Formula	Space group	Method	Result
Fe6PdPt5	Immm	r2SCAN	worst-axis ρ_0λ 11.5 ×10⁻¹⁶ Ω m²; degree of spin polarization of the current 45 %
orthorhombic Sr3LaB24	#65	r2SCAN	worst-axis ρ_0λ 77.0 ×10⁻¹⁶ Ω m²
tetragonal TiNiAu	#107	r2SCAN	worst-axis ρ_0λ 24.6 ×10⁻¹⁶ Ω m²
trigonal BaSrIn2Ge2	#164	r2SCAN	worst-axis ρ_0λ 26.8 ×10⁻¹⁶ Ω m²
tetragonal ZnIn14Sn	#123	r2SCAN	worst-axis ρ_0λ 10.2 ×10⁻¹⁶ Ω m²
monoclinic Sr3UZr2N6	#12	r2SCAN	worst-axis ρ_0λ 36.2 ×10⁻¹⁶ Ω m²
rhombohedral Zr2MnIr3	#166	r2SCAN	worst-axis ρ_0λ 18.6 ×10⁻¹⁶ Ω m²
Ca3Zn2Ga2	Pbcm	r2SCAN	worst-axis ρ_0λ 68.0 ×10⁻¹⁶ Ω m²
rhombohedral Ag3NiCl6	#148	r²SCAN+U	worst-axis ρ_0λ 182 ×10⁻¹⁶ Ω m²; degree of spin polarization of the current 99 %
orthorhombic MoCoB	#62	r2SCAN	worst-axis ρ_0λ 44.2 ×10⁻¹⁶ Ω m²
orthorhombic InGa2Sn	#63	r2SCAN	worst-axis ρ_0λ 12.0 ×10⁻¹⁶ Ω m²
tetragonal MgZrPt4Zn2	#123	r2SCAN	worst-axis ρ_0λ 45.4 ×10⁻¹⁶ Ω m²